Computed values

Within r2SCAN molecular dynamics, the recoil ejection of HfF from the surface of fluorinated monoclinic HfO2(001), with 7.6 bridging F per nm², then modified (added HF: 0.9 per nm²) (kick along the outward normal to the group HfF as a whole, which has 4 Hf-O and 2 Hf-F bonds to the surface and whose Hf lies 1.74 Å below the highest atom, 1.06 nm² cell at 0 K, one trajectory after a recoil of 14.12 eV, the departing fragment being the kicked atoms with any ligands that hung on them, less any that have broken away) (remark: may be off, as the trajectory didn't conserve energy well) is found to have an upward displacement of the departing fragment at t = 14.8 fs of 0.54 Å, an upward displacement of the departing fragment at t = 29.8 fs of 1.04 Å, an upward displacement of the departing fragment at t = 46.3 fs of 1.54 Å, an upward displacement of the departing fragment at t = 64.3 fs of 2.01 Å, an upward displacement of the departing fragment at t = 88.3 fs of 2.52 Å and an upward displacement of the departing fragment at t = 119.8 fs of 3.02 Å.
Within r2SCAN molecular dynamics, the recoil ejection of SiCl3 from the surface of Cl-modified Si(100) (13.5 Cl atoms/nm² added to the clean p(2×2) buckled-dimer surface) (kick along the outward normal to the group SiCl3 as a whole, which has 1 Si-Si bond to the surface and whose Si lies 1.88 Å below the highest atom, 1.18 nm² cell at 0 K, one trajectory after a recoil of 3.445 eV, the departing fragment being the kicked atoms with any ligands that hung on them, less any that have broken away) (remark: may be off, as the trajectory didn't conserve energy well) is found to have an upward displacement of the departing fragment at t = 23.68 fs of 0.51 Å, an upward displacement of the departing fragment at t = 51.5 fs of 1.04 Å, an upward displacement of the departing fragment at t = 83.3 fs of 1.53 Å, an upward displacement of the departing fragment at t = 131 fs of 2.02 Å, an upward displacement of the departing fragment at t = 270.11 fs of 2.50 Å and an upward displacement of the departing fragment at t = 373.45 fs of 3.01 Å.
Within r2SCAN molecular dynamics, the recoil ejection of Ga(OH2) from the surface of bare amorphous InGaZnO4 plus 12.0 HCl/nm² (kick along the outward normal to the group Ga(OH2) as a whole, which has 4 Ga-O bonds to the surface and whose Ga lies 6.90 Å below the highest atom, 1.16 nm² cell at 0 K, one trajectory after a recoil of 20.41 eV, the departing fragment being the kicked atoms with any ligands that hung on them, less any that have broken away) (remark: may be off, as the trajectory didn't conserve energy well; a learned potential made the glass) is found to have an upward displacement of the departing fragment at t = 194.66 fs of 6.50 Å, an upward displacement of the departing fragment at t = 209.63 fs of 7.00 Å, an upward displacement of the departing fragment at t = 227.03 fs of 7.52 Å, an upward displacement of the departing fragment at t = 244.05 fs of 8.01 Å and an upward displacement of the departing fragment at t = 261.06 fs of 8.56 Å.
Within r2SCAN molecular dynamics, the recoil ejection of Ga from the surface of GaN(0001), with three Cl for every four top Ga atoms (kick along the outward normal to the Ga atom, which has 3 Ga-N and 2 Ga-Cl bonds to the surface and lies 2.12 Å below the highest atom, 1.05 nm² cell at 0 K, one trajectory after a recoil of 7.093 eV, the departing fragment being the kicked atoms with any ligands that hung on them, less any that have broken away) (remark: may be off, as the trajectory didn't conserve energy well) is found to have an upward displacement of the departing fragment at t = 219.34 fs of 3.50 Å, an upward displacement of the departing fragment at t = 373.72 fs of 4.02 Å, an upward displacement of the departing fragment at t = 424.24 fs of 4.52 Å and an upward displacement of the departing fragment at t = 488.8 fs of 5.02 Å.
Within r2SCAN molecular dynamics, the recoil ejection of TiCl from the surface of initially bare TiN(100), then modified (N replaced by 3 Cl: 1.4 per nm²) (kick along the outward normal to the group TiCl as a whole with ligands that it shared with its neighbours, which has 4 Ti-N and 3 Cl-Ti bonds to the surface and whose Ti lies 2.53 Å below the highest atom, 0.71 nm² cell at 0 K, one trajectory after a recoil of 9.946 eV, the departing fragment being the kicked atoms with any ligands that hung on them, less any that have broken away) is found to have an upward displacement of the departing fragment at t = 12.54 fs of 0.58 Å, an upward displacement of the departing fragment at t = 22.66 fs of 1.02 Å, an upward displacement of the departing fragment at t = 36.06 fs of 1.55 Å, an upward displacement of the departing fragment at t = 51.05 fs of 2.07 Å, an upward displacement of the departing fragment at t = 66.98 fs of 2.57 Å and an upward displacement of the departing fragment at t = 83.24 fs of 3.05 Å.